Simulation summary

Calculations on In8Te2Se3S3 in P3m1 with r²SCAN+rVV10 (remark: doubtful: it includes the strain energy of another functional's geometry) yield a formation energy of -0.6 eV/atom.
With rev-vdW-DF2, we obtain for an ultrathin sheet of CdI2-type magnesium dichloride (1L) a formation energy of -2.0 eV/atom.
Calculations on Li4ZnCdCl8 in F-43m with GGA-PBE yield a formation energy of -1.5 eV/atom.
With rVV10, we obtain for an ultrathin sheet of MnFeCl4 in C2/m (1L) a formation energy of -1.0 eV/atom.